DFT results

## Sr2CuO2Br (R-3m), (11-20) surface, 8.0 Å film
r2SCAN+SOC results
electron affinity: 1.42 eV

## Bi₅SbS₂Te₇ (Cm, #8), 2D form, 1L
vdW-DF2 results
electron affinity: 4.77 eV

## ordered Cd₀.₅Hg₀.₅S, (100) surface slab, ~10 Å thick ({110} of the parent cubic lattice), outermost S replaced by Se
sX-LDA results
electron affinity: 4.70 eV

## LaBrI2 (P21/m), (001) surface, 7.5 Å film
HSEsol+SOC results
electron affinity: 3.39 eV

## SnRbCl₃(100) surface (P2₁/m, #11), t_film = 16.5 Å
PBEsol+D3 results
electron affinity: 2.42 eV

## SnCdSb₂, (110) surface slab, about 14 Å thick, with bismuth in place of the outermost antimony
r2SCAN meta-GGA results
electron affinity: 4.24 eV

## PbO₂(100) surface (Pnma, #62), t_film = 4.1 Å
PBEsol+D3(BJ) results
electron affinity: 6.81 eV

## In₅PAs₂Sb₂(100) surface (Imm2, #44), t_film = 6.6 Å
r2SCAN meta-GGA results
electron affinity: 4.40 eV

## MnSrTeO₆(112̄0) surface (P312, #149), t_film = 10.2 Å
BEEF-vdW results
electron affinity: 5.44 eV

## SnCs₂Br₄I₂(100) surface (I4/mmm, #139), t_film = 11.9 Å
GAM results
electron affinity: 4.88 eV

## VScO₄(010) surface (P2/c, #13), t_film = 15.6 Å
r2SCAN+rVV10 results
electron affinity: 5.58 eV

## CuYMgP₂(112̄0) surface (P3m1, #156), t_film = 16.0 Å
HSE06 hybrid DFT results
electron affinity: 3.08 eV

## Ga5AlN3As3 (P31m), (10-10) surface, 10.7 Å film
HISS results
remark: doubtful: this k-mesh is coarse for a metal
electron affinity: 4.03 eV

## Sc2CrH6 (Fm-3m), (111) surface, 3.7 Å film
DFT (PBEsol) results
electron affinity: 2.39 eV

## AlAgSe₂(101) surface (P4₂/m, #84), t_film = 12.9 Å
HSEsol results
electron affinity: 3.16 eV

## Zr3Se4Te2, S substituting for Te in a sheet, 25% S
TASK results
electron affinity: 4.73 eV

## Ag₂SeO₄(001) surface (Fddd, #70), t_film = 15.7 Å
r2SCAN meta-GGA results
electron affinity: 5.38 eV

## LaBiO4, (001) film, about 10 Å thick (on the ordered crystal's own axes)
r2SCAN meta-GGA results
electron affinity: 4.83 eV

## HgBeS₂(110) surface (I4̄2d, #122), t_film = 5.8 Å
HSE06 hybrid DFT results
electron affinity: 3.59 eV

## LaFI₂, Bi dopant on a La site (Bi_La) in a sheet, substituted fraction x = 1/9
HSE06 hybrid DFT results
electron affinity: 3.38 eV

## BiIn2GaS6 (P21/m), (010) surface, 3.8 Å film
r2SCAN meta-GGA results
electron affinity: 3.89 eV

## SrPo(001) surface (Fm3̄m, #225), t_film = 10.1 Å
DFT-LDA results
electron affinity: 3.22 eV

## Au₂Rb₄O(010) surface (C2/m, #12), t_film = 10.8 Å
mBEEF results
electron affinity: 1.88 eV

## trirutile WCr₂O₆(100) surface, t_film = 9.1 Å
DFT (PBEsol) results
remark: not the ground state
electron affinity: 5.35 eV

## Cu₂O₃(010) surface (Fdd2, #43), t_film = 14.9 Å
r2SCAN meta-GGA results
electron affinity: 6.80 eV

## VO2 (P-1), (100) surface, 13.8 Å film
r2SCAN meta-GGA results
electron affinity: 4.53 eV

## AlIn₂NAs₂(112̄0) surface (P3m1, #156), t_film = 3.9 Å
DFT (PBEsol) results
electron affinity: 3.81 eV

## MgSbSe2I (C2/m), (100) surface, 19.8 Å film
HSE06 hybrid DFT results
electron affinity: 4.31 eV

## AsP (P2₁/m, #11), 2D form, 1L
r2SCAN+D4 results
electron affinity: 4.03 eV

## VSnS4 (C2/m), sheet, 1 layer
HISS results
remark: doubtful
electron affinity: 6.19 eV

## Sn₂CdPb₂S₅(112̄0) surface (R3̄m, #166), t_film = 8.1 Å
DFT (PBEsol) results
electron affinity: 3.52 eV

## SnGeS₂Se₂ (Cm, #8), 2D form, 1L
HSE06+D3 results
remark: doubtful
electron affinity: 5.18 eV